First-principles data

When Ru adatom at a close-packed Ag(100) step is calculated with transition-state theory on PBEsol with r2SCAN+rVV10's prefactor (remark: the same calculation in r2SCAN+rVV10 missed its lab check on barriers; the adatom is metastable, as it's lower once it enters or rearranges the surface), the rate constant k(25 °C) per path for terrace hops is 6e-05 s⁻¹, the rate constant k(100 °C) per path for terrace hops is 0.14 s⁻¹, the rate constant k(250 °C) per path for terrace hops is 1000 s⁻¹ and the rate constant k(400 °C) per path for terrace hops is 140000 s⁻¹.